Calculated properties

Sr2CuO2(CO3) in P-421m | r²SCAN | mass per unit volume 4.80 g/cm^3 | signed distance to the hull of all other phases (positive above) 30 meV/atom | crystal binding energy relative to isolated atoms 5.46 eV/atom
lead mercury oxide PbHgO₂ in R-3m, No. 166 | r2SCAN+rVV10 | mass per unit volume 9.00 g/cm^3 | signed distance to the hull of all other phases (positive above) 90 meV/atom | crystal binding energy relative to isolated atoms 3.12 eV/atom
Ca3GeN3 in R-3 | r²SCAN | mass per unit volume 3.45 g/cm^3 | signed distance to the hull of all other phases (positive above) -3 meV/atom | crystal binding energy relative to isolated atoms 4.49 eV/atom
silver fluoride Ag₃F₈ in P-1, No. 2 | r²SCAN | mass per unit volume 4.75 g/cm^3 | crystal binding energy relative to isolated atoms 2.63 eV/atom
high-cristobalite aluminium phosphate | r²SCAN | mass per unit volume 1.93 g/cm^3 | signed distance to the hull of all other phases (positive above) 25 meV/atom | crystal binding energy relative to isolated atoms 5.89 eV/atom; vs expt.: AlPO4 (phase not stated): density = 2.59 g/cm³ (298 K, hexagonal)
silver zinc iodide AgZnI₃ in Cm, No. 8 | r2SCAN+rVV10 | mass per unit volume 5.31 g/cm^3 | signed distance to the hull of all other phases (positive above) 19 meV/atom | crystal binding energy relative to isolated atoms 2.33 eV/atom
iron rhodium hydride Fe₇RhH in I-4m2, No. 119 | r²SCAN | mass per unit volume 8.25 g/cm^3 | crystal binding energy relative to isolated atoms 4.54 eV/atom | DOS at the Fermi level 0.355 per eV per atom
lithium thorium selenide Li₂ThSe₃ in R3, No. 146 | rev-vdW-DF2 | mass per unit volume 5.12 g/cm^3 | signed distance to the hull of all other phases (positive above) 54 meV/atom
Si2CNF in P3m1 | r2SCAN+rVV10 | mass per unit volume 3.05 g/cm^3 | signed distance to the hull of all other phases (positive above) 130 meV/atom | crystal binding energy relative to isolated atoms 5.93 eV/atom
Cr₂TeSeI in Pnma, No. 62 | r²SCAN | mass per unit volume 4.79 g/cm^3 | crystal binding energy relative to isolated atoms 3.19 eV/atom
sodium lanthanum bismuth sulfide Na₂LaBiS₄ in C2, No. 5 | r2SCAN+rVV10 | mass per unit volume 4.46 g/cm^3 | signed distance to the hull of all other phases (positive above) 7 meV/atom | crystal binding energy relative to isolated atoms 4.17 eV/atom
silver bismuth oxide AgBiO₂ in C2/c, No. 15 | r²SCAN | mass per unit volume 7.95 g/cm^3 | signed distance to the hull of all other phases (positive above) 74 meV/atom | crystal binding energy relative to isolated atoms 3.50 eV/atom
nickel hydride (NiH) in F-43m, No. 216 | r²SCAN | mass per unit volume 7.27 g/cm^3 | crystal binding energy relative to isolated atoms 3.51 eV/atom | DOS at the Fermi level 0.356 per eV per atom
lead oxide Pb₂₉O₅₀ in Pm, No. 6, without spin polarization | r2SCAN+rVV10 | mass per unit volume 8.56 g/cm^3 | crystal binding energy relative to isolated atoms 3.98 eV/atom
barium praseodymium nickel oxide BaPrNiO₄ in Cmmm, No. 65 | r²SCAN | mass per unit volume 6.98 g/cm^3 | signed distance to the hull of all other phases (positive above) 7 meV/atom
Th₆O₃N₃Te₈ in P-4m2, No. 115, without spin polarization | r2SCAN+rVV10 | mass per unit volume 8.64 g/cm^3 | crystal binding energy relative to isolated atoms 6.08 eV/atom | DOS at the Fermi level 0.275 per eV per atom
actinium platinum iodide Ac₆PtI₁₀ in P-1, No. 2 | r2SCAN+rVV10 | mass per unit volume 6.06 g/cm^3 | signed distance to the hull of all other phases (positive above) 39 meV/atom | crystal binding energy relative to isolated atoms 4.16 eV/atom
calcium yttrium manganese germanide CaYMnGe₂ in Cmcm, No. 63 | r²SCAN | mass per unit volume 4.99 g/cm^3
KBe₂AsSe in I4mm, No. 107 | rev-vdW-DF2 | mass per unit volume 3.59 g/cm^3 | signed distance to the hull of all other phases (positive above) -17 meV/atom
silver vanadium fluoride AgVF₇ in P2₁/m, No. 11 | r2SCAN+U | mass per unit volume 3.54 g/cm^3 | signed distance to the hull of all other phases (positive above) 14 meV/atom
rosiaite-type manganese antimonate | GGA-PBE | mass per unit volume 5.78 g/cm^3 | signed distance to the hull of all other phases (positive above) 95 meV/atom | crystal binding energy relative to isolated atoms 4.45 eV/atom
niobium ruthenium silicide NbRuSi in Ima2, No. 46 | r²SCAN | mass per unit volume 8.40 g/cm^3 | signed distance to the hull of all other phases (positive above) 20 meV/atom | crystal binding energy relative to isolated atoms 6.51 eV/atom | DOS at the Fermi level 0.63 per eV per atom
Sc2InGa in Pmmm | r²SCAN | mass per unit volume 5.57 g/cm^3 | signed distance to the hull of all other phases (positive above) 47 meV/atom | crystal binding energy relative to isolated atoms 3.90 eV/atom | DOS at the Fermi level 0.58 per eV per atom
K7CuF9 in R3m | r²SCAN | mass per unit volume 2.79 g/cm^3 | signed distance to the hull of all other phases (positive above) 41 meV/atom | crystal binding energy relative to isolated atoms 3.78 eV/atom
Lu-Mg-Pb compound LuMgPb in I4/mmm, No. 139 | r²SCAN | mass per unit volume 8.94 g/cm^3 | signed distance to the hull of all other phases (positive above) -56 meV/atom | crystal binding energy relative to isolated atoms 3.39 eV/atom | DOS at the Fermi level 0.28 per eV per atom
sodium lithium chromium fluoride Na₄Li₆Cr₅F₂₄ in P-4, No. 81 | r2SCAN+U | mass per unit volume 3.37 g/cm^3 | signed distance to the hull of all other phases (positive above) 23 meV/atom
KNi2P2 in I4/mmm | r2SCAN+rVV10 | mass per unit volume 4.02 g/cm^3 | signed distance to the hull of all other phases (positive above) -12 meV/atom | crystal binding energy relative to isolated atoms 4.12 eV/atom | DOS at the Fermi level 0.47 per eV per atom
cobalt palladium nitride Co₃PdN in Pm-3m, No. 221 | GGA-PBE | mass per unit volume 9.00 g/cm^3 | signed distance to the hull of all other phases (positive above) 10 meV/atom | crystal binding energy relative to isolated atoms 4.80 eV/atom | DOS at the Fermi level 1.07 per eV per atom
BaRuPtAs2 in I4/mmm | r²SCAN | mass per unit volume 8.90 g/cm^3 | signed distance to the hull of all other phases (positive above) 66 meV/atom | crystal binding energy relative to isolated atoms 4.75 eV/atom | DOS at the Fermi level 0.53 per eV per atom
Li2BeSi in P63/mmc | GGA-PBE | mass per unit volume 1.53 g/cm^3 | crystal binding energy relative to isolated atoms 3.08 eV/atom | DOS at the Fermi level 0.10 per eV per atom
ThCO in C2/m, No. 12 | GGA-PBE | mass per unit volume 9.32 g/cm^3 | signed distance to the hull of all other phases (positive above) 102 meV/atom | crystal binding energy relative to isolated atoms 7.72 eV/atom | DOS at the Fermi level 0.28 per eV per atom
TiICl2 in C2/m | r2SCAN+U+rVV10 | mass per unit volume 3.58 g/cm^3 | signed distance to the hull of all other phases (positive above) 1 meV/atom